formula  system  method  remark  log10 of net reaction events per site per second at 150 °C, disregarding competing reactions  log10 of net reaction events per site per second at 250 °C, disregarding competing reactions  log10 of net reaction events per site per second at 350 °C, disregarding competing reactions
amorphous SiO2 with 4.1×10¹⁴ OH/cm²  reaction [C6H4N3]* + Hf(NMe2)4 → NMe2* + [C6H4N3]Hf(NMe2)3 (Hf(NMe2)4 = tetrakis(dimethylamido)hafnium) at a full inhibitor layer of benzotriazole (bound by benzotriazole + OH* → C6H4N3* + H2O; 2.1 per nm²), cell footprint 1.45 nm², gas pressure set to 10 Pa  transition-state theory on r²SCAN+rVV10  not checked against measurements; an unconfirmed saddle; one patch of a glass that a learned potential made; the slab has a lower form; with estimated vibrations  -4.9  -4.9  -4.9